First-principles data

With r2SCAN+rVV10, we obtain for the etch step (*O)3SiCl + HF(g) + H2O(g) → (*O)2SiClF + *OH + H2O(g) (HF breaking the Si-O back bond, with H2O as the proton's relay) on α-cristobalite SiO2(101) with 4.9 Cl per nm² (1.63 nm² cell) (remark: not checked against measurements) an E_coads (both molecules before reaction, negative when bound) of -0.88 eV, a net energy change from isolated reactants to isolated products of 0.48 eV and a ΔE_rxn (separated reactants → separated products, best site found) of -0.40 eV.